First-principles data

When RuInAgH₆ in P312 (at the lattice parameters of KInRuH₆) is calculated with hybrid DFT (HSE06) (remark: doubtful: this method may have relaxed the cell to another structure than the given one), the theoretical Eg^dir is 1.942 eV.
We ran SevenNet-0 (machine-learned potential) on Be₃Hg₂MgS₆ in Cm and found that its heat of formation is -0.7 eV atom⁻¹.
We ran EAM (force field) on Al₂Ag₂Mg in C2/m (remark: doubtful: it relaxed to a cell whose proportions differ from the given one's by over 8%) and found that its cell volume per atom is 18 Å^3/atom.
When Ni₂YGeP in I4mm is calculated with DFT (r2SCAN), the a is 3.929 Å, the c-axis lattice parameter is 9.634 Å, the ρ_calc is 6.921 g cm⁻³ and the average nearest-neighbour interatomic distance is 2.425 Å.
We ran DFT (PBEsol) on MgSe in R3m (uniaxial strain ∥ [11̄00]: +1.6%, transverse dimensions constant) and found that its lowest zone-center optical phonon frequency (negative if imaginary) is 48.59 cm-1.
We ran PBEsol+D3(BJ) on Cs3H2F in P-3m1 and found that its directionally averaged hole effective mass (harmonic mean) is 1.476 m₀.
When BiAlBa₂O₆ in Fm3̄m is calculated with r2SCAN+rVV10, the cell volume per atom is 13 Å^3/atom.
When W₂SrSi₂C in P4/mmm is calculated with SOGGA11, the B0 is 137 GPa.